Calculated properties

Crystal, Case, Method, Remark, Result
otherwise H-passivated Si(001)-2×1 surface with rebonded SB steps, "reaction H2Se(g) → SeH* + H* (dissociative adsorption) at two neighbouring rebonded atoms at a step's foot (bare Si and bare Si), slab model with a 4.73 nm² lateral cell", rev-vdW-DF2//r2SCAN+rVV10, not checked against measurements, adsorption energy before reaction (negative if bound) -0.32 eV; reaction energy (from the separated reactants to the product) -2.93 eV
SiO2(101) surface in the α-cristobalite phase with a silanol number of 4.9 OH/nm² (single silanols), "etch step (*NH)SiF3 + H2O(g) → *NH2 + SiF3(OH)(g) (H2O breaking the last Si-N back bond), simulation box with 1.63 nm² in-plane area", HSE06-D3(BJ)//r2SCAN+rVV10 with a ωB97M-V cluster correction, not checked against measurements, "adsorption energy before reaction (negative if bound) -0.78 eV; reaction energy (from the separated reactants to the separated products) -0.09 eV; reaction energy (from the separated reactants to the adsorbed products, before desorption) -1.04 eV"
H-covered Ge(001)-2×1, "reaction GeH2(g) + H* → GeH3* (insertion in a surface bond) at a surface Ge atom, 2.56 nm² cell", RPBE//r2SCAN+rVV10, not checked against measurements, adsorption energy before reaction (negative if bound) -0.43 eV; reaction energy (from the separated reactants to the product) -1.81 eV
a-Al2O3 surface at a coverage of 7.2 F nm⁻², "etch step *AlF2 + HCl(g) → *AlF2-Cl + H (on 1 O) (HCl splitting its H-Cl bond), Al site, starting bond distances to F/F/O/O = 1.65/1.72/1.79/1.82 Å, 1.11 nm² cell", rev-vdW-DF2//r2SCAN+rVV10, "not checked against measurements; one patch of a glass that a learned potential made; one site of one small amorphous model; the surface is metastable, as it has a lower form", adsorption energy before reaction (negative if bound) -0.64 eV; reaction energy (from the separated reactants to the product) -0.11 eV
"Si0.5Ge0.5(100) surface with OH on the Si atom and H on the Ge atom of every dimer, on alternating sides of the dimer row", "etch step (*Ge)(*GeH)(*Si)Si(OH) + HBr(g) → (*GeH)(*Si)SiBr(OH) + *GeH (HBr breaking the Si-Ge back bond), Si site with initial bond lengths Si–O 1.66 Å, Si–Si 2.36 Å, Si–Ge 2.39 and 2.47 Å, cleavage of the 2.39 Å bond, 1.22 nm² surface cell", rev-vdW-DF2//r2SCAN+rVV10, not checked against measurements; one random arrangement of the alloy, "adsorption energy before reaction (negative if bound) -0.48 eV; reaction energy (from the separated reactants to the product, at the best site found) -0.38 eV"
β-Si3N4(0001) slab with 6.0 NH2 and 6.0 NH surface sites per nm², "reaction N-H* + AlMe2(OiPr) → N-AlMe2* + iPrOH (first ligand exchange), simulation box cross-sectional area: 1.50 nm2", HSE06-D3(BJ)//r2SCAN+rVV10, not checked against measurements, "adsorption energy before reaction (negative if bound) -1.89 eV; reaction energy (from the separated reactants to the separated products) 0.08 eV; reaction energy (from the separated reactants to the separated products, at the best site found) -0.35 eV; reaction energy (from the separated reactants to the adsorbed products, before desorption) -1.11 eV; desorption energy of the gaseous product 1.19 eV"